Compound & Symmetry & Case & Theory & Result \\
\hline
Pb5SSe3Te & Cm & - & r2SCAN & unit cell dimension a 7.605 Å; lattice parameter b 4.391 Å; length of lattice vector c 18.09 Å \\
monoclinic Pd$_{2}$Au$_{3}$Cu & C2/m, no. 12 & Cd atom occupying a Pd lattice site (site 1 of 3), 1 in 12 & r2SCAN & unit cell dimension a 4.051 Å; lattice parameter b 12.21 Å; length of lattice vector c 7.645 Å; average distance from the dopant site to its 12 nearest neighbors 2.872 Å; atomic volume change ΔΩ/Ω$_{0}$ 0.653 % \\
tetragonal Ta$_{2}$Pd & P4/nmm, no. 129 & - & r2SCAN & unit cell dimension a 3.287 Å; length of lattice vector c 9.391 Å \\
orthorhombic ordered Mg$_{0.5}$Zn$_{0.5}$S & Pnma, no. 62 & - & HSE06 & unit cell dimension a 6.366 Å; lattice parameter b 3.673 Å; length of lattice vector c 13.81 Å; ρ$_{calc}$ 3.164 g/cm^3; nearest-neighbor distance averaged over all atoms 2.367 Å; shortest interatomic contact 2.301 Å \\